diffusion of the pair of substitutional S and a vacancy on Si sites along the Σ11 (113)[1-10] symmetric tilt grain boundary in fluorite CoSi2
functional: PBEsol
remark: not checked against measurements
point-defect segregation energy from bulk CoSi2 (negative if exothermic): -1.62 eV